Computed values

r²SCAN with HSE06 band edges gives Se$_{\mathrm{S}}$ in paracostibite cobalt antimony sulfide (at the chemical potential limit most favorable to the defect) a formation energy with Fermi level at valence band top (charge 0) of 0.15 eV.

Measurements on Cs3Sb (phase not stated) find an ionisation energy of 2.05 eV (intrinsic photoelectric threshold). HSE06 gives the (100) surface of cubic Cs3Sb in Fm-3m (ending in half a plane of Cs over CsSb, from the bulk band edges) (remark: The ionisation energy lies outside the usual range, so it may be wrong) an ionization potential of 1.5 eV.

HSE06 predicts that a (111)-oriented RuSeS surface in P2$_1$3, no. 198 (top layer 3 S, then Se, from the bulk band edges) has an electron affinity of 5.3 eV.

r²SCAN with HSE06 band edges predicts that Fe on Mg's site in Cs4Mg3H10 in Cmce (site 4a at 0 0 0) (remark: further charges may be stable) has a zero phonon line (hole capture at charge 0) of 2.24 eV, a relaxation energy (hole capture at charge 0) of 0.68 eV, a mean phonon energy (hole capture at charge 0) of 97 meV, a classical barrier to nonradiative capture (hole capture at charge 0) of 0.89 eV, an emission peak if radiative (hole capture at charge 0) of 1.56 eV and an emission width at 300 K (hole capture at charge 0) of 0.62 eV.

r²SCAN gives a statistically disordered mixed crystal of CuAl$_x$Ga$_{1-x}$S$_2$ (x = 0.875) in I$\bar{4}$2d, no. 122 a mixing energy of 0.3 meV/atom, an interaction parameter of 0.011 eV per shared site, a density of 3.61 g/cm³ and a volume above Vegard's law of 0.0 %.

PBE0 gives F$_{\mathrm{O}}$–Ga$_{\mathrm{Hf}}$ in ordered Hf$_{0.5}$Zr$_{0.5}$O$_2$ in Pc, no. 7 (long-range-ordered alloy) (remark: the host may rearrange around F_O–Ga_Hf(-2)) a binding energy (positive if they attract) (F_O(-1) + Ga_Hf(-1) → F_O–Ga_Hf(-2)) of 1.11 eV.

r²SCAN+rVV10 with HSE06 band edges predicts that V$_{\mathrm{S}}$ in tetradymite (Bi$_2$Te$_2$S) (remark: further charges may be stable) has a unpaired electrons (charge +2) of 0.00, a unpaired electrons (charge +1) of 1 and a unpaired electrons (charge 0) of 0.00.

r²SCAN gives a (210)-oriented Al$_3$TiN$_4$ surface in Pm$\bar{3}$m, no. 221 (top layer TiN (out of AlTiN$_2$), then Al$_2$N$_2$) a work function of 2.8 eV.

DD-RSH-CAM predicts that Sb$_{\mathrm{Te}}$ in zincospiroffite (Zn$_2$Te$_3$O$_8$) (Wyck. 8f, x/a = 0.14, y/b = 0.2, z/c = 0.05) has a transition level above valence band (+1/-1) of 2.41 eV and a transition level below conduction band (+1/-1) of 3.48 eV.

DD-RSH-CAM predicts that In$_{\mathrm{Sr}}$ in double perovskite Sr$_2$InTaO$_6$ has a transition level above valence band (+1/-1) of 4.25 eV and a transition level below conduction band (+1/-1) of 2.99 eV.

r²SCAN with HSE06 band edges gives Zr$_{\mathrm{i}}$ in Lu$_4$Zr$_3$O$_{12}$ in P1, no. 1 a transition level above valence band (+4/+3) of 3.62 eV, a transition level below conduction band (+4/+3) of 2.33 eV, a transition level above valence band (+3/+2) of 3.84 eV, a transition level below conduction band (+3/+2) of 2.11 eV, a transition level above valence band (+2/+1) of 4.23 eV and a transition level below conduction band (+2/+1) of 1.72 eV.

r²SCAN gives a (21$\bar{3}$0)-oriented Al$_4$SiC$_4$ surface in P6$_3$mc, no. 186 (top layer Al$_3$C$_2$, then Al$_2$Si$_2$C$_4$, from the bulk band edges) an electron affinity of 3.2 eV.

r²SCAN+rVV10 with HSE06 band edges predicts that interstitial H in YPSe3S in P-1 (in the growth that favours it most) (remark: further charges may be stable) has a formation energy with Fermi level at valence band top (charge +1) of 0.10 eV, a formation energy with Fermi level at valence band top (charge 0) of 1.70 eV and a formation energy with Fermi level at valence band top (charge -1) of 3.19 eV.

r²SCAN+rVV10 with HSE06 band edges gives Se$_{\mathrm{P}}$ in CdSbP in C2, no. 5 (at the chemical potential limit most favorable to the defect) a formation energy with Fermi level in mid gap of 0.94 eV.

r²SCAN with HSE06 band edges predicts that C$_{\mathrm{As}}$ in IrSbAs in P2$_1$/c, no. 14 (remark: further charges may be stable) has a transition level above valence band (+1/-1) of 0.44 eV and a transition level below conduction band (+1/-1) of 0.83 eV.

r²SCAN gives Si$_{\mathrm{Y}}$–V$_{\mathrm{Y}}$ in cubic yttria a binding energy (positive if they attract) (Si_Y(+1) + v_Y(-3) → Si_Y–v_Y(-2)) of 1.43 eV.

HSE06 gives C$_{\mathrm{O}}$–Li$_{\mathrm{i}}$ in monoclinic hafnia in P2$_1$/c, no. 14 (remark: shallow levels aren't counted) a lowest stable charge of -1 e.

r²SCAN+U gives a (001)-oriented Ba$_2$YMoO$_6$ surface in P$\bar{1}$, no. 2 (top layer YMoO$_4$, then O and, on the other side, top layer O, then 2 Ba) a mean surface energy of 1.01 J/m² and a mean tensile surface stress averaged over directions of 0.6 N/m.

r²SCAN gives a (111)-oriented Fe$_3$Ir surface in Fm$\bar{3}$m, no. 225 (top layer Fe, then Fe and Ir) a work function of 3.8 eV.

r²SCAN+rVV10 with HSE06 band edges gives F$_{\mathrm{i}}$ in ZB indium(III) phosphide (at the chemical potential limit most favorable to the defect) (remark: further charges may be stable) a formation energy with Fermi level at valence band top (charge +1) of 1.42 eV and a formation energy with Fermi level at valence band top (charge -1) of 1.62 eV.

HSE06 gives the (001) surface of BaRe2O8·H2O in P-1 (ending in O over O, O and Re, from the bulk band edges) an ionization potential of 8.6 eV.

r²SCAN predicts that a single silicon impurity atom in AlB2-type magnesium diboride (remark: it replaces B) has a heat of solution at saturation of 1.11 eV, a change of volume of 12.2 Å³ per solute atom and a strongest binding with a neighbouring vacancy of 0.54 eV.

PBE0 predicts that Cl$_{\mathrm{O}}$–Ge$_{\mathrm{Zr}}$ in m-zirconium dioxide has a metastable transition level above valence band (+3/+2) of 0.77 eV and a metastable transition level above valence band (+2/+1) of 0.76 eV.

r²SCAN with HSE06 band edges gives Mg$_{\mathrm{In}}$ in Cu$_2$InAlS$_4$ in I$\bar{4}$, no. 82 (at the chemical potential limit most favorable to the defect) a formation energy with Fermi level in mid gap of 0.07 eV.

r²SCAN gives a (110)-oriented ScMgGa$_2$ surface in P4/mmm, no. 123 (top layer half a layer of Ga, then ScMg) a tensile surface stress averaged over directions of 0.4 N/m.

r²SCAN predicts that a (001)-oriented orthorhombic copper monosulfide surface in Cmcm, no. 63 (top layer CuS, then Cu) has a work function of 5.6 eV.

r²SCAN gives the (001) surface of ZrMnSi in Pnma (ending in Zr over Si) a tensile surface stress averaged over directions of 0.8 N/m.

r²SCAN predicts that the (103) surface of ZrGa in I41/amd (ending in Zr over Zr and 2 Ga) has a tensile surface stress averaged over directions of 1.2 N/m.

r²SCAN predicts that a statistically disordered mixed crystal of Nb$_{1-x}$Au$_x$ (x = 0.25) in Im$\bar{3}$m, no. 229 has a volume of 18 Å³ per atom.

HSE06 predicts that In$_{\mathrm{Cd}}$–Na$_{\mathrm{Cd}}$ in sphalerite-type cadmium telluride (remark: shallow levels aren't counted) has an only stable charge of 0 e.

r²SCAN with HSE06 band edges gives Li$_{\mathrm{Sr}}$ in cubic perovskite strontium metasilicate (remark: further charges may be stable) an emission width at 300 K (electron capture at charge 0) of 0.69 eV.

r²SCAN+rVV10 predicts that a (100)-oriented K$_3$GaTe$_3$ surface in P2$_1$/c, no. 14 (top layer KTe, then K, from the bulk band edges) has an ionization potential of 4.2 eV.